compound & symmetry & case & theory & remark & result \\
\hline
Ta2Pd9Au & P4/mmm & neutral Au on the Ta site, 24-atom cell, chemical potentials of the pure elements & vdW-DF3-opt1 & doubtful: it includes the strain energy of another functional's geometry & defect formation energy 2.00 eV \\
Ge13SiC2 & P1 & Sb-on-Ge substitution (site 2 of 13), substitution level 1/26 & DFT-LDA & doubtful: it includes the strain energy of another functional's geometry & substitution energy 0.44 eV \\
La3Sb & Pm-3m & (111) surface plane, 8.5 Å slab & r2SCAN meta-GGA & - & density of states within about 0.2 eV of the Fermi level 1.389 states/eV per atom \\
Pt2OCl2 & I41/amd & - & GGA-PBEsol & - & hole mass (harmonic mean over directions) 1.544 m_e \\
BaMg2Si2 & I4/mmm & Y-on-Ba substitution, substitution level 1/5 & r2SCAN meta-GGA & - & lattice constant a 4.567 Å; lattice constant c 11.10 Å; mean distance from the doped site to its 16 nearest neighbours 3.468 Å; change in volume per atom -2.894 % \\
Zr2V3W & R-3m & - & rVV10 & - & density of states within about 0.4 eV of the Fermi level 1.404 states/eV per atom \\
ZrTi2Al5 & I4/mmm & Si substituting for Al (next to 8 Al and 4 Zr), 1 in 25 & vdW-DF-C09 & doubtful: it includes the strain energy of another functional's geometry & substitution energy -0.04 eV \\
LaAg6Al6 & C2/m & - & rev-vdW-DF2 & - & density of states within about 0.4 eV of the Fermi level 0.318 states/eV per atom \\